Computed values

hybrid DFT (HSE06) predicts that MgVO3 [Cmcm] has a calculated energy of the lowest unoccupied state relative to the highest occupied state of 4.102 eV and a maximum local spin moment of 0.784 μB.

DFT-LDA predicts that the neutral astatine self-interstitial in La2Cl5At [Pm] (supercell of 32 atoms) has a calculated energy of the lowest unoccupied state relative to the highest occupied state of 0.268 eV.

r2SCAN-L gives Nb substituting for Mo in Mo3S4 [R-3] (1 in 12) a calculated energy of the lowest unoccupied state relative to the highest occupied state of 0.000 eV.

r2SCAN+rVV10 predicts that boron at the aluminum position in Ga3AlN2P2 [Amm2] (1 in every 4 substituted) has a calculated energy of the lowest unoccupied state relative to the highest occupied state of 0.000 eV.

DFT (r2SCAN) predicts that germanium at the phosphorus position (site 3 of 3) in In7P6As [Imm2] (1 in every 12 substituted) has a calculated energy of the lowest unoccupied state relative to the highest occupied state of 0.000 eV.

DFT-LDA gives Sn substituting for In (4-fold site) in tetragonal InTe [I4/mcm] (1 in 16) (remark: doubtful: the moment doesn't fit the electron count, so bands are partly filled on this k-mesh) a calculated energy of the lowest unoccupied state relative to the highest occupied state of 0.000 eV.

BLYP+D3 gives Ba2Cd2As3 [C2/m] a calculated energy of the lowest unoccupied state relative to the highest occupied state of 0.074 eV.

DFT (PBEsol) predicts that Pb2SeS [P4/mmm] (+0.75% biaxial strain in the (001) plane) has a calculated energy of the lowest unoccupied state relative to the highest occupied state of 0.132 eV.

SCAN gives antimony at the magnesium position in MgB4 [Pnma] (12.5% Sb-doped) a calculated energy of the lowest unoccupied state relative to the highest occupied state of 0.000 eV.

DFT (r2SCAN) gives a neutral aluminum-on-antimony antisite defect (site 3 of 4) in In2AlAsSb2 [P3m1] (supercell of 36 atoms) a calculated energy of the lowest unoccupied state relative to the highest occupied state of 0.000 eV.

mBEEF gives sulfur at the arsenic position (site 2 of 2) in Ga5N2PAs2 [R3m] (1 in every 8 substituted) a calculated energy of the lowest unoccupied state relative to the highest occupied state of 0.000 eV.

HISS+SOC predicts that In2AsSb [Cm] (remark: doubtful: the k-mesh, or the interpolation on it, may be too coarse) has a calculated energy of the lowest unoccupied state relative to the highest occupied state of 0.098 eV.

hybrid DFT (HSE06) gives arsenic at the sulfur position (site 1 of 3) in Pt4S4SeTe3 [Cm] (1 in every 12 substituted) a calculated energy of the lowest unoccupied state relative to the highest occupied state of 0.000 eV.

hybrid DFT (HSE06) predicts that sulfur at the oxygen position in Cs2KIrO6 [Fm-3m] (1 in every 24 substituted) has a calculated energy of the lowest unoccupied state relative to the highest occupied state of 0.529 eV.

DD-r2SCANH predicts that Te substituting for I in H6AlO4I [C2/c] (1 in 4) has a calculated energy of the lowest unoccupied state relative to the highest occupied state of 3.451 eV, a net spin magnetic moment per cell of 1 μB and a maximum local spin moment of 0.599 μB.

r2SCAN+rVV10 gives iron at the molybdenum position (site 3 of 4) in WMo4S8Se2 [Cm] (1 in every 12 substituted) a calculated energy of the lowest unoccupied state relative to the highest occupied state of 0.000 eV.

hybrid DFT (HSE06) predicts that a neutral silicon vacancy (site 5 of 5) in Sn3Ge4Si5 [Pm] (supercell of 24 atoms) has a calculated energy of the lowest unoccupied state relative to the highest occupied state of 0.000 eV.

HSE06+D3(BJ) gives As substituting for Se in Sb2Se2Te [R-3m] (1 in 14) a calculated energy of the lowest unoccupied state relative to the highest occupied state of 0.000 eV.

DFT (PBEsol) gives a neutral nitrogen vacancy (site 2 of 4) in YScN2 [P2/m] (supercell of 24 atoms) a calculated energy of the lowest unoccupied state relative to the highest occupied state of 0.000 eV and a calculated largest energy gap near the Fermi level of 0.226 eV.

DFT-LDA gives oxygen at the fluorine position in MnTiF6 [Fm-3m] (1 in every 24 substituted) a calculated energy of the lowest unoccupied state relative to the highest occupied state of 0.000 eV.

B3LYP predicts that chlorine at the selenium position (site 6 of 6) in YTlP2Se6 [P2_1] (4.17% Cl-doped) has a calculated energy of the lowest unoccupied state relative to the highest occupied state of 1.369 eV, a net spin magnetic moment per cell of 1 μB and a maximum local spin moment of 0.182 μB.

r2SCAN-L predicts that a neutral Mo vacancy (site 1 of 4) in Mo4SSe2Te5 [P3m1] (36-atom cell) has a calculated energy of the lowest unoccupied state relative to the highest occupied state of 0.000 eV.

DFT (PBEsol) predicts that selenium at the arsenic position in AgAsS [Pnma] (1 in every 8 substituted) has a calculated energy of the lowest unoccupied state relative to the highest occupied state of 0.000 eV.

hybrid DFT (HSE06) gives a neutral As vacancy (site 2 of 3) in Ga3AlNAs3 [Pmm2] (32-atom cell) a calculated energy of the lowest unoccupied state relative to the highest occupied state of 0.000 eV.